Simulation summary

- tetragonal Cd4TeSe2S in P-42m, no. 111: WC calculated min. direct gap 0.382 eV
- 3C-SiC: GW (G0W0 from PBE) calculated min. direct gap 5.633 eV; vs measured: smallest direct gap 5.8 eV (3C, X5v-X1c critical point transition, assigned with band calculation, reflectivity)
- orthorhombic BiSbO4 in Cmmm, no. 65, +0.8% axial strain in the [001] direction: GW (G0W0 from PBE) calculated min. direct gap 2.665 eV
- spinel Al2CdO4 in Fd-3m, no. 227: PBE0@PBE calculated min. direct gap 4.959 eV
- ZrNBr, 2D slab, in-plane εxx = εyy = +1%: LDA calculated min. direct gap 1.930 eV
- tetragonal Al4PSbAs2 in I-4, no. 82: PBEsol calculated min. direct gap 0.995 eV
- hexagonal AlGaIn2O6 in P-6m2, no. 187, +2% equibiaxial strain in (0001): HSE06 calculated min. direct gap 3.374 eV
- zinc-blende SiGe in F-43m, +3.6% shear strain between [110] and [001]: PBE0 calculated min. direct gap 2.925 eV